Computed values

fluorinated rutile SnO2(110), with 9.3 F per nm², reaction Sn* + 4 F* + SiCl4(g) → Sn vacancy + SnF3Cl(g) + SiFCl3(g) at a top Sn atom (originally bonded to 5 O and 1 F), 1.29 nm² cell / r2SCAN+rVV10 (remark: this method missed its lab check on which materials etch; sensitive to the slab's thickness) / energy change of the overall reaction per etched atom 5.00 eV
amorphous In-Ga-Zn oxide (In:Ga:Zn = 1:1:2), In atom (neighbours O at 2.13, 2.22, 2.24, 2.42 and 2.43 Å; H at 1.88 Å; nearest metal Zn at 3.10 Å; 1.88 Å from the defect) at an O vacancy holding one H (charge 0; as H on metal; the missing O was bonded to 2 In and 2 Zn; nearest metals In at 1.9 Å, Zn at 2.0 Å, Zn at 2.2 Å, In at 2.7 Å and Zn at 3.5 Å) / HSE06 on r2SCAN geometries (remark: not checked against measurements; a learned potential made the glass; this method's Ga and In couplings were 30 to 70% too small in two measured radicals; the isotropic part lacks core polarization; this form is never the stable one in HSE06) / ¹¹⁵In isotropic hyperfine coupling constant 228 MHz / ¹¹⁵In hyperfine coupling tensor principal component (smallest in magnitude) 220 MHz / intermediate-magnitude principal value of the ¹¹⁵In hyperfine tensor 220 MHz / largest-magnitude principal value of the ¹¹⁵In hyperfine tensor 244 MHz
the reaction Mo(N(CH3)2)4* → Mo(CH3NCH2)(N(CH3)2)3* + H* on Mo(110) precovered with 24.0 B per nm², 1.75 nm² cell / rev-vdW-DF2 (remark: this method missed its lab check on clean surfaces' barriers; the search may have missed a lower arrangement of the layer) / Ea from the adsorbed reactant 0.87 eV / reverse reaction barrier with respect to separately adsorbed products 1.89 eV / ETS − E(gas-phase reactant) -3.49 eV
Zr2Au2In [P4/mbm], r2SCAN structure / LAK + Boltzmann transport with a constant mean free path (remark: not checked against measurements) / Δρ⊥/ρ0 (orbital, averaged over three axes, Bλ = 100 T·nm) 1.7 % / Δρ⊥/ρ0 (orbital, averaged over three axes, Bλ = 1000 T·nm) 42 % / orbital magnetoresistance with field parallel to current (average of three axes, B times mean free path = 100 T nm) 0.76 % / orbital magnetoresistance with field parallel to current (average of three axes, B times mean free path = 1000 T nm) 14 %